DFT results

Formula & Space group & Theory & Formation enthalpy [eV per atom] \\
\hline
Pt3YGe & P4mm & r2SCAN & -0.98 \\
AgYTe2 & Pnma & r2SCAN & -1.09 \\
Ag2Sb2O7 & R-3m & r2SCAN & -1.03 \\
VGaO4 & Cmcm & r²SCAN+rVV10 & -2.37 \\
Ba2Pd3Tl & R-3m & r2SCAN & -0.51 \\
Nd2NiRhC4 & Pmm2 & r2SCAN & -0.39 \\
Ir2AcP & P6_222 & r2SCAN & -1.02 \\
BeK2H4 & P2_1/m & r²SCAN+rVV10 & -0.36 \\
AsTeI & P2_1/m & r²SCAN+D4 & -0.12 \\
Mg2SnSe4 & I-4 & r²SCAN+rVV10 & -0.97 \\
Al3AcC3 & Pm-3n & r2SCAN & -0.16 \\
MnNdPO & P4/nmm & r2SCAN & -2.15 \\
Pt2IrCa3Sr3 & P-62m & r2SCAN & -0.62 \\
K2Mg2(SO4)3 & P213 & r2SCAN & -2.13 \\
Sn2PtNi & Pnnm & r2SCAN & -0.42 \\
fluorite PaO2 & - & PBE & -3.55 \\
AlGa3Se4 & P3m1 & r²SCAN+rVV10 & -0.72 \\
BeCdK4O4 & I222 & r2SCAN & -1.57 \\
UTl4O5 & I4/m & r2SCAN & -1.82 \\
MgBi2S4 & Cm & r²SCAN+rVV10 & -0.74 \\
SrAlGeH & P3m1 & r2SCAN & -0.61 \\
NiAlSi & F-43m & r2SCAN & -0.53 \\
HfCeN2 & R-3m & r2SCAN & -1.87 \\
BaAl2 & P4/nmm & r2SCAN & -0.29 \\